Calculated properties

## gaseous CF3OH, name: trifluoromethanol
ωB97M-V//ωB97X-D3(BJ) results
O 2p share of the orbital emptied by vertical ionization: 76 %
F 2p share of the orbital emptied by vertical ionization: 23 %
root-mean-square radius of the orbital emptied by vertical ionization: 1.2 Å